When a Ge-for-N substitution (Ge_N) in AlN (charge +2, spin 3/2, about C3v symmetry, nucleus: N with 4 Al at 1.84 to 1.90 Å, 3.37 Å from the atom with the most spin, mean of 3 alike) is calculated with DFT-HSE06, the site-projected net spin of p character (PAW sphere) is 0.032 electrons.
We ran ωB97M-V//ωB97X-D3(BJ) on the gas-phase dissociation IrF(CO)2⁺ → Ir(CO)2 + F⁺ (remark: not checked against measurements) and found that its dissociation energy at 0 K is 12.55 eV.
We ran ωB97M-V/C-PCM//B3LYP-D4 on the aqueous cleavage of the Hf-O bond of Hf(OH)3-OZr(OH)3 (a cluster model of doped or mixed HfO2) by HF (3 further explicit waters, etchant at 1 mol/L, a path on which the metal first binds the new group) (remark: this method missed its lab check; the metal has fewer neighbors than in many solids, so may react far more easily than its film; the metal may hold too few waters; ωB97M-V's barriers on metals are below measured ones; forms with a further bridge, which can be much lower, were left out) and found that its overall free-energy barrier ΔG‡ (25 °C, largest climb from the reactants or any earlier minimum) is 107.6 kJ/mol and its decadic logarithm of the Eyring–Polanyi rate per bond in s⁻¹ at 25 °C with etchant at 1 mol dm⁻³ is -6.1.
We ran DFT-r2SCAN on a Ga atom (bonded to 5 O; 2.44 Å from the defect) at interstitial H (charge +1; as a hydroxyl; nearest metals Zn at 2.4 Å, Zn at 2.4 Å, Zn at 2.4 Å, Ga at 2.4 Å and In at 2.7 Å) in amorphous InGaZnO4 of low density (5.53 g/cm³) (remark: not checked against measurements; a learned potential made the glass; without the cell's charged background, about 0.2 eV higher per unit of positive charge; with the core hole its sign may differ) and found that its initial-state Ga 1s core-level binding energy shift relative to the Ga average in the defect-free film is 0.03 eV and its initial-state gallium 1s core-electron binding energy minus that of the same atom without the defect is 0.38 eV.
When substitutional C paired with an interstitial H atom (C_Si–H_i) in Si (charge 0, spin 1/2, about C3v symmetry, nucleus: Si with 4 Si at 2.31 to 2.35 Å, 2.31 Å from the atom with the most spin, mean of 3 alike) is calculated with DD-PBE0 on HSE06 geometries, the integrated spin magnetization in the atom's Voronoi volume is 0.019 electrons.
When one Xe atom in amorphous-phase Si4O5N2 (at one cell's bottleneck, in a ring of 7 Si, 2 N and 5 O atoms, centred 1.6 Å from the nearest atom of the undisturbed glass, closest contact Xe to O 2.56 Å) is calculated with r2SCAN+rVV10 (remark: not checked against measurements; a learned potential made the glass), the energy barrier for permeation from the gas phase to the highest saddle point on the most favourable path through the glass is 5.43 eV, the diffusion barrier (highest point on the lowest-barrier path through the glass, relative to the lowest-energy site) is 4.86 eV and the ZPVE contribution to the permeation energy barrier is 0.02 eV.
When the surface reaction CH3C(CH)O* → CH3C(C)O* + H* on the Si-terminated MnP-type RhSi(011) surface (axes b < a < c) is calculated with RPBE//rev-vdW-DF2 (remark: not checked against measurements), the energy change of the surface reaction, each species adsorbed on its own is 0.82 eV.
We ran DFT-r2SCAN on a Cu-for-Al substitution (Cu_Al) in tetragonal TiAl3 (space group I4/mmm) (the lowest of the inequivalent sites) (remark: not checked against measurements) and found that its E_sol(Cu), μ_Cu = E_bulk(Cu), μ_Al = E_bulk(Al) is 0.80 eV.
When the formation of [Ti(C4H3O6)(OH)3(H2O)]²⁻ from [TiO(OH)4]²⁻ and C4H6O6 in aqueous solution with release of H2O (ligand, in any protonation state: L-tartrate) is calculated with PBE0-D3(BJ)/SMD//B3LYP-D4 with no outer waters (remark: not checked against measurements, and ωB97M-V/SMD's mean absolute error on binding constants is 8.1 log units), the common logarithm of the reaction equilibrium constant at 25 °C is 24.9.
We ran rev-vdW-DF2//r2SCAN+rVV10 on NO on bare TiO2 anatase (101) (coverage 0.86 per nm², intact) (remark: not checked against measurements) and found that its adsorption energy, negative when adsorption is favourable is -0.39 eV.
We ran DFT-r2SCAN on Re substituting for Pt at an intrinsic stacking fault (ISF) on (111) in cubic Pt (space group Fm-3m) and found that its Bader charge of Re at the site nearest the fault plane is 0.99 e, its shortest interatomic distance from Re at the site adjacent to the fault plane (closest site) is 2.737 Å, its net atomic charge of Re from Bader analysis, far from the fault is 1.00 e, its shortest bond length of Re in the bulk-like region away from the fault is 2.731 Å and its relaxation volume at a bulk-like site far from the fault plane is -1.1 Å3.
When ZrW2 (space group Fd-3m) (r2SCAN structure) is calculated with DFT-PBEsol, the mean Fermi velocity v_F is 6.32 ×10⁵ m/s.
We ran DFT-HSE06 on W substituting for Mo adjacent to V_Se in free-standing monolayer 2H-MoSe2 (remark: such values missed their lab check) and found that its acceptor level (0/-1) above E_v is 1.48 eV, its acceptor level (0/-1) below E_c is 0.50 eV and its defect level ε(0/-1) with respect to the vacuum level is -4.25 eV.
We ran r2SCAN+rVV10 on a Cl atom (bonded to B, and to Hf of the surface; one of 2 alike) of intact adsorbed BCl3 on monoclinic HfO2(-111) hydroxylated to 2.3 bridged and 2.3 terminal OH groups/nm² (coverage 0.76 per nm²) (remark: a bond of the surface opens) and found that its chlorine–boron bond length is 1.89 Å, its r(Cl_ads–Hf_surf) is 3.06 Å and its vertical offset Δz from the highest non-H atom of the pre-adsorption surface is 0.9 Å.
We ran DFT-r2SCAN on diffusion of interstitial P in 4H-SiC (path: the lowest for long-range travel within one plane, charge +3) (remark: not checked against measurements) and found that its E_m is 1.49 eV.
We ran ωB97X-D3(BJ) on gaseous SnH2(thf) (name: dihydrido(tetrahydrofuran)tin) and found that its minimum center–ligand bond length r(Sn–H) is 1.769 Å, its maximum Sn–H distance (central atom to ligand) is 1.779 Å, its r(Sn-O) is 2.335 Å, its bond angle ∠(H–Sn–H) is 92 degrees, its smallest H–Sn–O valence angle is 84 degrees and its largest H–Sn–O bond angle is 85 degrees.